DFT results

[DFT (LDA)] Rb2LaYTe4 (P2/m): heat of formation = -1.4 eV atom⁻¹
[PET-OMat-S (machine-learned potential)] Mn2FeGe (F-43m): heat of formation = -0.2 eV atom⁻¹
[DFT-PBEsol] MgZn3Se2Te2 (P3m1), -2.4% biaxial strain in the (0001) plane: cell volume per atom = 25 Å³/atom
[DFT-r2SCAN] CaN2 (#139) (remark: without LO-TO splitting): highest Γ-point phonon frequency = 1587 1/cm
[SevenNet-0+D3(BJ) (machine-learned potential)] GeAlSbSe (#156) (remark: without LO-TO splitting): highest Γ-point phonon frequency = 376 1/cm
[DFT (LDA)] PdPbF6 (#166): conduction-band effective mass = 0.58 m0
[DD-PBE0] ordered Sc0.5Al0.5N (#123), pressurized to 4 GPa: calculated band gap = 1.3 eV
[DFT-r2SCAN] ordered Hf0.5Zr0.5Ni2B2 (#65), shear strain of +2.4% between the [001] and [010] directions: average nearest-neighbor distance = 2.070 Å, minimum first-shell coordination distance d_min of B = 1.768 Å, largest B–ligand distance in the first coordination shell = 1.778 Å
[DFT (LDA)] MoNb2N3 (#194): density of states within about 0.4 eV of the Fermi energy = 0.358 states/eV per atom
[DFT-PBEsol] Y2ZrP3 (#139): bulk modulus B0 = 108 GPa
[HISS] ScRhPt2 (P4/mmm), +2% uniaxial strain along [100], other dimensions held: calculated band gap = 0.0 eV
[r2SCAN+D3(BJ)] Br2ICl (C2/m), -1.5% biaxial strain in the (001) plane: total energy per atom referenced to zero strain = 0.825 meV per atom, average in-plane normal stress (+ tensile, − compressive) = -0.274 GPa
[DFT-PBEsol] Ag2HgI4 (P-42m) (remark: without LO-TO splitting): highest Γ-point phonon frequency = 125 1/cm
[DFT-r2SCAN] β-HfMo2O8 (#15), biaxially strained by +2% in the (001) plane: lowest zone-centre optic mode frequency (negative when imaginary) = 66.70 1/cm
[DFT-r2SCAN] Sr2Rh3Al (#166): ρ_calc = 7.354 g/cm3, average nearest-neighbor distance = 2.752 Å, a = 5.718 Å, length of lattice vector c = 12.22 Å, average of the 16 shortest interatomic distances from the Sr site = 3.250 Å
[DFT-HSE06] Cs2LiScCl6 (#225), pressurized to 1 GPa: calculated direct band gap = 5.427 eV
[HSE06+D3(BJ)] GeS2 (#137), shear strain of +2.4% between the [100] and [001] directions: calculated direct band gap = 2.548 eV
[PBEsol+SOC] Fr2AsOCl4F (#107), -2.4% axial strain in the [001] direction: calculated direct band gap = 2.058 eV
[DFT-PBEsol] La2RhAuC (#123): C33 = 327.7 GPa, C44 = 21.73 GPa, intraband plasma frequency ωp (isotropic average) = 4.275 eV, Drude plasma frequency for light polarized in the basal plane = 4.123 eV, ħω_p,c = 4.564 eV, direction-averaged resistivity scaling figure of merit (ρ0λ) = 15.61 10⁻¹⁶ Ω m²
[DFT (LDA)] ordered Ba0.5Ca0.5Y2O4 (#216): cell volume per atom = 16 Å³/atom
[SevenNet-0 (machine-learned potential)] Hf4CuGaC2 (#187): bulk modulus B0 = 128 GPa
[DFT-PBEsol] ordered Zr0.5Hf1.5AlC (#156): ρ(300 K) = 16 μΩ-cm
[PET-MAD-S 1.6 (machine-learned potential)] MgSc2Hf (P4/mmm): C44 = 46.75 GPa, νH = 0.289, vL (polycrystal) = 4.175 km s⁻¹, transverse wave speed cT in a polycrystalline solid = 2.275 km s⁻¹, ΘD (elastic) = 263.1 K
[DFT-HSE06] SrNbOsGa (F-43m): heat of formation = 0.3 eV atom⁻¹